DFT results

Within MACE-MPA-0 (machine-learned potential), In3SbSe2 (space group I4/mmm, #139) (+0.8% uniaxial strain along [110]) (remark: without LO-TO splitting) is found to have a highest zone-center phonon of 128 cm⁻¹.